First-principles data

Compound & Space group & Case & Method & Mean radial displacement of the defect's first coordination shell (positive outward) [Å] & Maximum host-atom displacement Δr$_{max}$ [Å] \\
\hline
Ni$_{11}$Pt$_2$CoMn$_2$ & Pmmm, #47 & neutral missing nickel atom ($\mathrm{V_{Ni}}$) (site 1 of 4), 32-atom host supercell & GGA-PBEsol & -0.022 & 0.090 \\
Al$_4$GaN$_5$ & Cm, #8 & neutral missing gallium atom ($\mathrm{V_{Ga}}$), 50-atom host supercell & HSE & 0.164 & 0.172 \\
Rh$_6$Sc$_2$B & Fm$\bar{3}$m, #225 & neutral scandium-on-rhodium antisite defect ($\mathrm{Sc_{Rh}}$), 36-atom host supercell & r²SCAN & 0.199 & 0.199 \\
Au$_2$RuZr & P4/mmm, #123 & neutral missing ruthenium atom ($\mathrm{V_{Ru}}$), 32-atom host supercell & r²SCAN & 0.015 & 0.078 \\